{"formula": "orthorhombic LuSeF", "sg": "Pmmn", "xc": "r2SCAN+rVV10", "total magnetic moment per atom [μB per atom]": 0.00}
{"formula": "tetragonal CuThNS", "sg": "P4/nmm", "xc": "DFT-HSE06", "calculated minimum direct band gap [eV]": 2.42}
{"formula": "Al4CON2", "sg": "I-4", "xc": "DFT-HSE06", "calculated minimum direct band gap [eV]": 3.25, "calculated density [g/cm³]": 3.16}
{"formula": "rhombohedral PbMg(BO₃)₂", "sg": "R3̄", "xc": "DD-r2SCANH with spin-orbit coupling", "DD-r2SCANH minimum direct gap minus fundamental gap [eV]": 0.27}
{"formula": "B-doped diamond (C) with a dopant concentration of 10^18.82 cm⁻³, annealed at 700 °C after growth at 1700 °C and a hydrogen pressure of 10^−1 bar", "xc": "Our DFT code (r2SCAN)", "remark": "hydrogen from H2 or its compound with the anion, whichever gives it the lower chemical potential; an upper limit", "log₁₀ of the concentration of compensating charges in cm⁻³": 12}
{"formula": "4H-SiC crystal grown in hydrogen (10^−1 bar, 2200 °C, anion share 1) with Al incorporated at 10^20 cm⁻³ and then heat-treated at 1200 °C", "xc": "VASP (PBEsol with hybrid band edges)", "remark": "hydrogen from H2 or its compound with the anion, whichever gives it the lower chemical potential; in holes, at the solubility limit", "log10 of the doping limit in cm⁻³": 18.02}
{"formula": "Th3Si2", "sg": "P4/mbm", "case": "(110) surface", "xc": "DFT-r2SCAN", "γ_surf [J/m2]": 1.54}
{"formula": "MoS₂ doped to 10^16.65 cm⁻³ with tantalum and grown at 400 °C with the anion chemical potential a fraction 1 of the way from the anion-poor to the anion-rich limit", "xc": "VASP (PBEsol with hybrid band edges)", "log10 hole carrier concentration (cm-3)": 16.09, "log₁₀(solubility/cm⁻³)": 19.25, "μ − μ_sat [eV]": -0.561}
{"formula": "rhombohedral BaHgO₂", "sg": "R3̄m", "xc": "mBJ", "calculated TB-mBJ direct–fundamental bandgap difference ΔEg [eV]": 0.31}
{"formula": "fluorite-type PtIn₂", "case": "(111) slab", "xc": "r2SCAN+rVV10", "workfunction [eV]": 4.27}
{"formula": "tetragonal MgI₂", "sg": "P4₂/nmc", "xc": "r2SCAN+rVV10", "total magnetic moment per atom [μB per atom]": 0.00}
{"formula": "orthorhombic Hf₂N₂Po", "sg": "Immm", "xc": "DFT-HSE06", "calculated minimum direct band gap [eV]": 1.04}
{"formula": "Ba2Pd2In", "sg": "C2/c", "case": "(20-1) surface", "xc": "DFT-r2SCAN", "γ_surf [J/m2]": 0.59}
{"formula": "Si: silicon with 2 B and 1 N added, and 2 Si removed, in charge state −1, structure 1de0ff", "xc": "DFT-r2SCAN", "total energy change from the initial state [eV]": -0.65}
{"formula": "tetragonal Lu₃Zr₄Pd₈", "sg": "I4/mmm", "xc": "DFT-r2SCAN", "V/N [Å³/atom]": 19.0}
{"formula": "orthorhombic HfTeO₄", "sg": "Pca2₁", "xc": "r2SCAN+rVV10", "total magnetic moment per atom [μB per atom]": 0.00}